HSE12s gives ZrTaW2C4 (P21/m) a calculated band gap E_g of 0.00 eV.
PBEsol+DMFT gives the (001) face of orthorhombic K₂Pd₃Te₄ (No. 69) (t_film = 13.5 Å) a calculated band gap E_g of 0.68 eV.
HISS predicts that the (10-10) face of hexagonal Ba₂Ag₃In₆ (No. 189) (t_film = 14.9 Å) has a calculated band gap E_g of 0.00 eV.
hybrid DFT (HSE06) predicts that the (100) face of tetragonal Ti₂Bi (No. 139) (t_film = 10.2 Å) has a calculated band gap E_g of 0.00 eV.
DFT (r2SCAN) predicts that the (100) surface of MgCdZnTe3 (Imm2) (8.9 Å film) has a calculated band gap E_g of 2.22 eV.
hybrid DFT (HSE06) predicts that the (001) surface of Nb4GeSe8 (F-43m) (5.2 Å film) (remark: doubtful: the run may have ended in a false, metastable or unconverged electronic or spin state) has a calculated band gap E_g of 0.00 eV.
DFT (r2SCAN) predicts that monoclinic ScCr₂Te₄ (No. 12) has a calculated band gap E_g of 0.00 eV.
vdW-DF3-opt1 predicts that rhombohedral BaNiCu₂ (No. 166) has a calculated band gap E_g of 0.00 eV.
rVV10 gives monoclinic Ga₄SeS₃ (No. 8) a calculated band gap E_g of 0.91 eV.
hybrid DFT (HSE06) predicts that a (110) film of TaNbVW (about 11 Å thick, with Hf for the outermost Nb) has a calculated band gap E_g of 0.00 eV.
r2SCAN+rVV10 predicts that MgScNi (Cmcm) has a calculated band gap E_g of 0.00 eV.
hybrid DFT (HSE06) predicts that mu-Nb₆Ni₇ has a calculated band gap E_g of 0.00 eV.
PBEsol+DMFT gives the (100) face of tetragonal TiAlN (No. 119) (t_film = 4.2 Å) a calculated band gap E_g of 0.00 eV.
mBEEF predicts that the (110) face of orthorhombic WSnS₃Se (No. 44) (t_film = 10.2 Å) has a calculated band gap E_g of 0.00 eV.
HSEsol gives orthorhombic Mg₂Rh₃In (No. 65) a calculated band gap E_g of 0.00 eV.
HSEsol predicts that the (100) face of tetragonal YbCuAs₂ (No. 129) (t_film = 5.8 Å) has a calculated band gap E_g of 0.00 eV.